Crystal, Case, Theory, Remark, Initial-state chemical shift of the Ga 1s binding energy from its mean in the defect-free film [eV], Initial-state chemical shift of the Ga 1s XPS binding energy from the same atom's defect-free value [eV]
low-density non-crystalline InGaZnO4 (mass density 4.75 g/cm³), "Ga atom (bonded to 4 O; 3.15 Å from the defect) at interstitial H (charge -1; as H on metal; nearest metals Ga at 1.6 Å, In at 2.9 Å, Zn at 2.9 Å, In at 3.1 Å and Zn at 3.1 Å)", DFT (r2SCAN), "not checked against measurements; a learned potential made the glass; the structure isn't a minimum in HSE06; usually not the lowest form at this charge; includes a lasting rearrangement of the glass; without the cell's charged background, about 0.2 eV higher per unit of positive charge; with the core hole its sign may differ", -0.30, -0.07
am-Ga2O3, "Ga atom (bonded to 4 O and 1 H; to 5 O without the defect; 1.64 Å from the defect) at an O vacancy holding one H (charge -1; as H on metal; the missing O was bonded to 3 Ga; nearest metals Ga at 1.6 Å, Ga at 1.9 Å, Ga at 2.4 Å, Ga at 3.2 Å and Ga at 3.5 Å)", DFT (r2SCAN), "not checked against measurements; a learned potential made the glass; metals trap two of the electrons, and in HSE06 such forms are almost never as stable as charge +1; without the cell's charged background, about 0.2 eV higher per unit of positive charge; with the core hole its sign may differ", -0.20, 0.27